NASICON-type calcium titanium phosphate | r2SCAN | one-dimensional rms displacement of Ca atoms at 298 K: 0.137 Å | one-dimensional rms displacement of Ti atoms at 298 K: 0.067 Å | one-dimensional rms displacement of P atoms at 298 K: 0.069 Å | one-dimensional rms displacement of O atoms at 298 K: 0.105 Å